At the PET-OMat-S (machine-learned potential) level, Mg2AlNbO6 [R3] (R3 order with 54% unlike pairs) shows a volume of 10.6 Å³ per atom.
At the PBE+D3(BJ) level, Sn3CuO4 [P4mm] (-1.6% biaxial strain in the (100) plane) shows a volume of 16.5 Å³ per atom.